A vacancy of Si next to interstitial O in β-Si3N4 (P63/m) (charge +3, C1 symmetry, atom: the defect's O, with 2 N as neighbours) was studied in r²SCAN, where its angle between two O–N bonds at the central oxygen atom equals 107 deg.